Calculated properties

CdSn2O5 (space group Cmcm, #63), in the ZnSn2O5 lattice by DFT-HSE06 -> mean distance to the nearest neighbour 2.003 Å, mean distance from the Cd site to its 6 nearest neighbours 2.233 Å
RuCuTi2 (space group Fm-3m, #225), in the RuCuAl2 lattice by DFT-r2SCAN -> mean distance to the nearest neighbour 2.570 Å, mean distance from the Ti site to its 8 nearest neighbours 2.570 Å
BeZn2SeTe2 (space group P6_3mc, #186), in the BeZn2STe2 lattice by DFT-r2SCAN -> mean distance to the nearest neighbour 2.408 Å, mean distance from the Se site to its first shell of neighbours 2.211 Å
V5Pd (space group Cmmm, #65), -2.25% uniaxial deformation along [001], cell otherwise fixed by DFT-r2SCAN -> mean distance to the nearest neighbour 2.478 Å, shortest distance from V to its first shell of neighbours 2.438 Å, longest distance from V to its first shell of neighbours 3.083 Å